bare monoclinic ZrO2(-111), surface Zr atom (bonded to 6 O, and to Cl of the adsorbate; 1.3 Å below the adsorbate-free surface's top heavy atom; one of 4 alike) beside reacted SiCl4 (split into Cl3Si (on O and Zr) and Cl (on Zr)), coverage 0.75 per nm²
functional: PBEsol ΔSCF on r²SCAN+rVV10 geometries
remark: its lab check passed, but had no case like this; its calibration, in a metal, may not carry over; other products may be lower; less sure for a transition metal in a compound
Zr 3d5/2 core-electron binding energy (CEBE) from the adsorbate-free substrate's vacuum level on a scale anchored to one measured line: 186.48 eV

reaction Ti(C6H6)2(g) + 3 Al(CH3)3(g) → Al3Ti(s) + 7/2 C6H6(g) + 9 H2(g)
functional: r²SCAN+rVV10//rev-vdW-DF2
remark: this method missed its lab check, putting depositions too far uphill
ΔE_el for the reaction: 2.83 eV
ΔG_rxn (200 °C, each gas at 1 bar): -2.02 eV
ΔG_rxn (300 °C, each gas at 1 bar): -2.76 eV
ΔG_rxn (400 °C, each gas at 1 bar): -3.52 eV

amorphous In-Ga-Zn-O (In:Ga:Zn = 1:1:2), In atom (bonded to 5 O; 3.50 Å from the defect) at interstitial H (charge -1; as a hydroxyl; nearest metals Zn at 2.4 Å, Zn at 2.5 Å, In at 2.7 Å, Zn at 2.8 Å and Zn at 3.3 Å)
functional: LAK on r²SCAN geometries
remark: such values missed their lab check, which had only other elements; a learned potential made the glass; metals trap two of the electrons, and in HSE06 such forms are almost never as stable as charge +1; includes a lasting rearrangement of the glass
¹¹⁵In NMR quadrupolar coupling parameter C_Q: 264 MHz

Sc-doped polar orthorhombic ZrO2 (Pca2₁) with Sc on 6.25% of cation sites and charge-compensating vacancies on 1.56% of O sites, 0 GPa, Zr30Sc2O63 quasirandom supercell, single configuration
functional: LDA
remark: not checked against measurements
average ion-clamped dielectric constant ε_∞: 5.44